First-principles data

beta-gallium oxide in C2/m, Sr dopant on a Ga site, charge +2, spin 3/2, on the Ga site with 6 O at a mean 2.00 Å, about Cs symmetry, nucleus: O with 2 Ga at 1.88 to 2.04 Å and 1 Sr at 2.39 Å, with the most spin, mean of 2 alike by DD-PBE0 on HSE06 geometries (remark: a lower, rearranged state exists; a state with opposed spins is lower; the ground state is unsure) -> Fermi contact hyperfine coupling a<sub>iso</sub> of ¹⁷O -31.7 MHz, electron–nuclear dipolar coupling constant T for ¹⁷O (A∥ = A<sub>iso</sub> + 2T) -30.6 MHz, eQV_zz/h at the ¹⁷O nucleus -9.25 MHz, spin density integrated over the atom's Voronoi cell 0.593 electrons
A-lanthanum oxide, O-Zr pair (O<sub>i</sub>–Zr<sub>La</sub>), charge +2, spin 1/2, about C1 symmetry, nucleus: O with 4 La at 2.37 to 2.40 Å, 2.76 Å from the atom with the most spin by DD-PBE0 on HSE06 geometries -> Fermi contact hyperfine coupling a<sub>iso</sub> of ¹⁷O -5.59 MHz, electron–nuclear dipolar coupling constant T for ¹⁷O (A∥ = A<sub>iso</sub> + 2T) -6.23 MHz, eQV_zz/h at the ¹⁷O nucleus -0.42 MHz, spin density integrated over the atom's Voronoi cell 0.035 electrons